First-principles data

According to r2SCAN-L, Mg substituting for In in InSnSb (P63mc) (25% Mg) has a density of states within about 0.4 eV of the Fermi level of 0.351 states/eV per atom.
According to LDA, a neutral Zn vacancy defect (VZn) in ZnCaGe (P31m) (27-atom cell, from the pure elements) (remark: doubtful: it includes the strain energy of another functional's geometry) has a defect formation energy of 1.16 eV.
According to r2SCAN+rVV10, a (010)-oriented surface of GaNi4Ta (C2/m) (7.8 Å film) has a density of states within about 0.2 eV of the Fermi level of 0.740 states/eV per atom.
At the MGGAC level, substitutional Cu on the Si site (CuSi) in CdI2-type SiS2 (P-3m1) (1 in 9) shows a largest spin moment on one atom of 0.334 μB.
At the PET-OMat-S (machine-learned potential) level, substitutional As on the Ni site (AsNi) in delta-Ni2Al3 (1 in 18) shows a substitution energy of 2.29 eV.
According to r2SCAN, a (100)-oriented surface of Cu3Ni (I4/mmm) (7.1 Å film) (remark: doubtful) has a density of states within about 0.2 eV of the Fermi level of 0.440 states/eV per atom.
At the r2SCAN level, Mg8C8GeN15 (R3m) (close pair) shows a net spin moment of the cell of 2 μB, a largest spin moment on one atom of 0.228 μB and an interaction energy of the pair (negative for attraction) of -2.682 eV.
According to HSE06, O substituting for S in Ag2ZnSnS4 (I-42m) (1 in 16) (remark: doubtful: it includes the strain energy of another functional's geometry) has a substitution energy of -0.53 eV.